Simulation summary

At the r2SCAN molecular dynamics level, one impact of a neutral 15 eV He atom on pristine tungsten (100) surface (incidence: normal, impact parameters: 1.65 Å and 1.80 Å (two first-layer W atoms), slab temperature: 0 K, depth origin: topmost host atom, positive downward) (remark: one trajectory, not a mean) shows a projectile kinetic energy at 0.5 fs of 14.93 eV, a projectile kinetic energy at 2.9 fs of 14.74 eV, a projectile kinetic energy at 5.4 fs of 14.28 eV, a projectile kinetic energy at 7.9 fs of 13.24 eV, a projectile kinetic energy at 10.5 fs of 11.08 eV and a projectile kinetic energy at 13.5 fs of 7.41 eV.

At the r2SCAN molecular dynamics level, one impact of a neutral 75 eV Ar atom on bare m-HfO2(-111) surface (incident along the normal, aimed at a point 0.1 Å from the highest Hf atom, on a line that passes 1.69 Å from O at the top and 0.10 Å from Hf 0.9 Å below the top, slab at 0 K, depths below the host's highest atom, negative above it) (remark: the pseudopotentials make the closest collision's repulsion too high; one trajectory, not a mean) shows a projectile kinetic energy at 0.7 fs of 75.02 eV, a projectile kinetic energy at 4.1 fs of 75.04 eV, a projectile kinetic energy at 7.5 fs of 74.94 eV, a projectile kinetic energy at 10.9 fs of 73.98 eV, a projectile kinetic energy at 14.4 fs of 65.93 eV and a projectile kinetic energy at 19.3 fs of 2.62 eV.